Calculated properties

Q: What does r²SCAN+rVV10 give for rutile TiO2 with 4 interstitial H and 1 Ti vacancy in 16 formula units (most favorable arrangement found, P1 symmetry, no external stress) (remark: not checked against measurements; the rutile cell can't hold a distortion that may lower it)?
A: The minimum bond length around H is 0.974 Å and the effective coordination number (ECoN) of H is 1.